Within HSE06 on r²SCAN geometries, a Ga atom (bonded to 4 O; 3.46 Å from the defect) at an O vacancy holding one H (charge -1; as H on metal; the missing O was bonded to 3 Ga; nearest metals Ga at 1.5 Å, Ga at 1.7 Å, Ga at 2.0 Å, Ga at 3.1 Å and Ga at 3.3 Å) in a-Ga2O3 (remark: such values missed their lab check; a learned potential made the glass; metals trap two of the electrons; the sign means little, as η is near 1) is found to have a quadrupole coupling C_Q of ⁷¹Ga of -18.7 MHz. A missing silicon atom complexed with antisite carbon on the silicon sublattice in 4H-carborundum (4H polytype, charge -2, Cs symmetry, local vibrational mode: the 3rd highest of 4 found about its light atoms, mainly a stretch of C-C, in a phonon gap) was studied in HSE06 at r²SCAN's lattice (remark: its lab check passed, but had no case like this; the ground state's spin is unsure; further local modes may be missing), where its harmonic wavenumber equals 713 cm-1. Within HSE06-D3(BJ)//r²SCAN+rVV10 with a ωB97M-V cluster correction, the reaction N-H* + N-Si(NH2)3* → (N)2Si(NH2)2* + NH3 (condensation; following N-H* + SiCl4 → N-SiCl3* + HCl and then N-SiCl3* + NH3 → N-SiCl2(NH2)* + HCl and then N-SiCl2(NH2)* + NH3 → N-SiCl(NH2)2* + HCl and then N-SiCl(NH2)2* + NH3 → N-Si(NH2)3* + HCl; the grafted Si is bonded to one NH of the surface) on (0001)-oriented beta-Si3N4 with surface concentrations of 6.0 NH2/nm2 and 6.0 NH/nm2 (periodic cell with a 1.50 nm² cross section) (remark: not checked against measurements) is found to have a reaction energy (to the separated products) of 0.49 eV. Within r²SCAN+rVV10//rev-vdW-DF2, splitting of Ni(CH2CHCH2)* into Ni* and CH2CHCH2* on Si-terminated NiSi2(111) precovered by 7.8 Si per square nanometre (simulation cell of 1.15 nm² in the surface plane) (remark: the same calculation in rev-vdW-DF2 missed its lab check on clean surfaces' barriers; the saddle has no imaginary mode on a rigid slab; DFT didn't follow the whole path; the clean surface's value is doubtful; it binds differently on the clean surface) is found to have an energy of the transition state less that on the clean surface, both relative to the gas of 0.48 eV. Within harmonic transition-state theory on r²SCAN+rVV10//rev-vdW-DF2, the reaction Ru(EtCp)(dmpd)* → Ru(CH3C(CH)CHC(CH2)CH3)(EtCp)* + H* on Ru(10-15) precovered with 5.9 CO per nm² (1.69 nm² cell, dmpd: 2,4-dimethylpentadienyl) (remark: the same calculation in rev-vdW-DF2 missed its lab check on clean surfaces' barriers; the barrier may be too high, as the path starts above the reactants' lowest state; any barrier to entering the layer is left out; may be too fast, as any rise to the separated fragments isn't counted) is found to have a log10 of the reaction probability per collision from the gas (300 °C, if the layer doesn't block it) of 0.0. Within r²SCAN+rVV10, one Cr atom adsorbed on 6% biaxially tensile-strained free-standing pristine monolayer 1H-MoS2 (relaxed adsorption geometry) (remark: the spin state depends on the k-mesh) is found to have a Hirshfeld moment of Cr of 4.20 μB and a net spin moment of 6 μB. Within HSE06, Cl interstitial in amorphous Ga-Zn-O (Ga:Zn = 2:1) (Fermi level at the conduction band edge, relative to ½Cl2) (remark: a learned potential made the glass; not checked against measurements) is found to have a standard deviation over sites of the formation energy (charge -1) of 0.51 eV. One impact of a neutral 8 eV He atom on bare W(100) (incident along the normal, on a line that passes 1.29 Å from W at the top and 1.64 Å from W at the top, slab at 0 K, at the moment of the greatest force on the projectile) was studied in r2SCAN (remark: not checked against measurements; one trajectory, not a mean), where its potential energy (relative to the slab at rest and the projectile far away) equals 3.91 eV. one Si atom on free-standing monolayer 1H-WS2 with one S vacancy in the upper face was studied in HSE06-D3(BJ) on r²SCAN+rVV10 geometries (remark: barely checked against measurements), where its binding energy (at its deepest site, against the free atom, positive if bound) equals 4.20 eV and its energy relative to an adatom on the pristine sheet (at its deepest site) equals -2.74 eV. Within HSE06 ΔSCF, an O atom (bonded to 3 Al at 1.81 to 1.88 Å; 5.4 Å from the defect's centre; 3.2 Å into the amorphous Al2O3 from the interface at the Ga face (0001) of GaN) at an O vacancy (charge 0; 1.1 Å into the amorphous Al2O3 from the interface at the Ga face (0001) of GaN) in a stack of Al2O3 on GaN(0001) (remark: atoms' shifts narrowly missed their lab check; one small model of the interface; the glass has partly ordered; not converged with the cell's size) is found to have a core-level O 1s binding-energy shift (relative to the mean line inside the amorphous Al2O3 without the defect) of -0.49 eV. Magnesium incorporated on the boron sublattice complexed with magnesium incorporated on the boron sublattice in h-boron nitride in P63/mmc (at the measured lattice, charge -1, spin 1/2, about C1 symmetry, nucleus: N with 2 B at 1.40 to 1.41 Å and 1 Mg at 1.97 Å, 2.66 Å from the atom with the most spin) was studied in HSE06 (remark: this charge is never the stable one), where its net p spin on the atom (in its PAW sphere) equals 0.052 electrons. Within HSE06 on r²SCAN geometries, a Ga atom (bonded to 4 O; 3.29 Å from the defect) at interstitial H (charge -1; as a hydroxyl; nearest metals Ga at 2.4 Å, Ga at 2.5 Å, In at 2.6 Å, In at 2.9 Å and Ga at 3.3 Å) in amorphous In-Ga-Zn oxide (In:Ga:Zn = 3:2:1) (remark: such values missed their lab check; a learned potential made the glass; metals trap two of the electrons, and in HSE06 such forms are almost never as stable as charge +1) is found to have a quadrupole coupling C_Q of ⁷¹Ga of -9.8 MHz. Within r²SCAN on HSE06 geometries, aluminum incorporated on the zirconium sublattice complexed with aluminum incorporated on the zirconium sublattice in ordered Hf0.5Zr0.5O2 in Pc (polar orthorhombic phase, Hf and Zr in alternate (001) planes, charge -1, spin 1/2, about C1 symmetry, nucleus: Hf with 7 O at 2.03 to 2.32 Å, 2.21 Å from the atom with the most spin) (remark: this charge is never the stable one; the isotropic part lacks core polarization) is found to have an isotropic ¹⁷⁷Hf hyperfine coupling a of -11.8 MHz and an axial ¹⁷⁷Hf hyperfine coupling b (A∥ = a + 2b) of -0.37 MHz. Within r²SCAN+rVV10//rev-vdW-DF2, the reaction Zr(cyclo[C(CH3)CHCCHCH])(CH3O)(MeCp)(CH3)* → Zr(CH3O)(MeCp)(CH3)* + cyclo[C(CH3)CHCCHCH]* on Al-terminated D023-ZrAl3(110) (remark: the same calculation in rev-vdW-DF2 missed its lab check) is found to have an activation barrier from the adsorbed reactant of 0.47 eV. Within r²SCAN+rVV10, the reaction Zn-O + H2 → Zn-H + H-O of one molecule with one Zn-O bond in ZnSnO3 (amorphous) (representative Zn–O bond of 1.99 Å, attacked Zn 4-coordinated by O, leaving O bonded to 4 Zn at 90°, 109° and 113° to the bond, product state) (remark: a learned potential made the glass; other bonds change too; reducing the cations instead may be far more favourable) is found to have a distance from the attacked Zn to the leaving O of 3.13 Å, a distance from the attacked Zn to the molecule's attacking H of 1.64 Å, a distance from the molecule's attacking H to the transferred H of 3.16 Å and a distance from the leaving O to the transferred H of 0.98 Å. Within r2SCAN, rhenium incorporated on the calcium sublattice in cubic calcium difluoride (remark: the spin is unsure) is found to have a unpaired electrons (charge +4) of 1, a unpaired electrons (charge +3) of 2, a unpaired electrons (charge +2) of 1, a unpaired electrons (charge +1) of 0.0, a unpaired electrons (charge 0) of 3 and a unpaired electrons (charge -1) of 2.